At the r2SCAN on HSE06 geometries level, the chlorine-fluorine pair (Cl(O)–F(i)) in monoclinic zirconia (charge +1, spin 1/2, on the O site with 3 Zr at a mean 2.09 Å, about C1 symmetry, nucleus: Zr with 7 O at 2.04 to 2.36 Å and 1 Cl at 2.92 Å, 2.18 Å from the atom with the most spin) (remark: this charge is never the stable one; the isotropic part is numerically unsure by about 3 MHz; the isotropic part lacks core polarization; in a test radical the isotropic part was over 25% off the all-electron value) shows a ⁹¹Zr isotropic hyperfine coupling constant of 6.33 MHz.